[transition-state theory on rev-vdW-DF2//r2SCAN+rVV10 (no better than guessing on published processes)] bare Mo(110) versus amorphous Si₃N₄ with surface densities of 4.3 nm⁻² NH₂ and 4.3 nm⁻² NH, initial uptake of bis(cyclopentadienyl)dihydridomolybdenum after the inhibitor aniline (100 Pa; a layer with a one-molecule gap in each cell wherever it stays), partial pressure of the precursor: 10 Pa (remark: this method missed its lab check on sticking probabilities; first steps on ideal surfaces, not a film's selectivity; one patch of a glass that a learned potential made; the slab has a lower form; this approach missed its lab check on selectivity; uptake on Mo(110) may be too high): base-10 logarithm of the uptake rate on Mo(110) relative to Si₃N₄ at 150 °C = 21.3, base-10 logarithm of the uptake rate on Mo(110) relative to Si₃N₄ at 250 °C = 18.3, base-10 logarithm of the uptake rate on Mo(110) relative to Si₃N₄ at 350 °C = 16.2